DFT results

Crystal; Space group; Method; Calculated Eg [eV]
GeSc2Se2Te2; Imm2; B3LYP; 1.5
ordered Cd₀.₂₅Mg₀.₇₅F₂; C2/m; HSE06@PBE; 7.4